Calculated properties

Crystal, Symmetry, Case, Method, Remark, Electron band mass [mₑ]
SiGe5N8, No. 6, +1.5% shear strain between [010] and [001], PBEsol+D3(BJ), -, 0.27
InPS4, No. 82, +1% uniaxial strain along [100], GGA-PBE, -, 0.43
LaSi2TaO8, No. 82, -, RPBE, doubtful, 3.12
SnGeSeTe, No. 160, -, rVV10, -, 0.26